DFT results

Task: estimate the r2SCAN result for Sc₅Cu₅O₁₃ (P1, no. 1).
Answer: compression modulus 150 GPa

Q: What does r2SCAN give for AuRh₁₅Mn₁₆Si₁₆ (Cm, no. 8)?
A: The compression modulus is 156 GPa.

Task: estimate the r2SCAN result for SnCaSr (Pnma, no. 62).
Answer: compression modulus 32 GPa

Q: What does r2SCAN+rVV10 give for Tl3BiTe (P21/m)?
A: The compression modulus is 24 GPa.